DFT results

an extra Li atom in amorphous Si4O5N2, charge 0, mean over cells; r2SCAN (remark: not checked against measurements; a learned potential made the glass; charge or spin leaves the guest in some cells); energy barrier to migrate 10 Å from the most stable site: 1.25 eV
additional molybdenum atom in an amorphous Si-rich SiN:H matrix with 13 atomic percent hydrogen, charge state 0, averaged over cells; PBEsol on r2SCAN geometries (remark: not checked against measurements; the glass is a bond-switching model; a lower path may be missing); energy barrier to migrate 10 Å from the most stable site: 4.10 eV
excess Cu atom in non-crystalline MgSiO$_3$, charge state 0, averaged over cells; PBEsol on r2SCAN geometries (remark: not checked against measurements; a learned potential made the glass); energy barrier to migrate 10 Å from the most stable site: 1.29 eV
an extra Ag atom in amorphous As2Se3, charge 0, mean over cells; PBEsol on r2SCAN geometries (remark: not checked against measurements; a learned potential made the glass; charge or spin leaves the guest in some cells; the guest binds to a flaw of the glass in some cells); energy barrier to migrate 10 Å from the most stable site: 0.53 eV
excess Ru atom in non-crystalline AlN, charge state +1, averaged over cells; PBEsol on r2SCAN geometries (remark: not checked against measurements; a learned potential made the glass); energy barrier to migrate 10 Å from the most stable site: 3.08 eV
an extra K atom in amorphous Y2O3, charge +1, mean over cells; PBEsol on r2SCAN geometries (remark: not checked against measurements; a learned potential made the glass); energy barrier to migrate 10 Å from the most stable site: 2.96 eV
an extra Al atom in hydrogenated amorphous silicon carbonitride (SiCN:H) with 21% H, charge 0, mean over cells; r2SCAN+rVV10 on r2SCAN geometries (remark: not checked against measurements; the glass is a bond-switching model; the guest binds to a flaw of the glass in some cells; charge or spin leaves the guest in some cells; a lower path may be missing); energy barrier to migrate 10 Å from the most stable site: 5.42 eV
an extra Cu atom in amorphous WO3, charge +2, mean over cells; r2SCAN+rVV10 on r2SCAN geometries (remark: not checked against measurements; a learned potential made the glass; a lower path may be missing); energy barrier to migrate 10 Å from the most stable site: 1.88 eV